Computed values

When the (110) surface of InSb (F-43m) is measured, the electron affinity is 4.59 eV (single crystal, (110) face, photoelectric threshold minus gap).
Task: estimate the revTPSS result for a (110)-oriented surface of zinc-blende InSb (No. 216) (7.0 Å slab).
Answer: electron affinity χ 4.40 eV

Task: estimate the r2SCAN meta-GGA result for GeSn (No. 186).
Answer: mean density of states in a window of roughly ±0.2 eV centred on E_F 0.019 states/eV per atom

Q: What does optB88-vdW give for the point defect As_S in hexagonal GaS (1 out of 16) (remark: doubtful: the moment doesn't fit the electron count, so bands are partly filled on this k-mesh)?
A: The net spin magnetic moment per cell is 0.563 Bohr magnetons and the largest local spin magnetic moment μ_spin is 0.124 Bohr magnetons.

Task: estimate the DFT (PBEsol) result for a (0001)-oriented surface of Mo3Te3Tl (No. 176) (9.1 Å slab).
Answer: surface energy per unit area 0.91 J m-2